TiI4* on Si-terminated C54-TiSi2(111) with 8.8 preadsorbed CH3* per nm², 1.36 nm² cell
functional: rev-vdW-DF2
remark: this method missed its lab check on clean surfaces; the surface itself rearranges; may include a further rebuilding of the surface
adsorption energy (negative if bound): -0.61 eV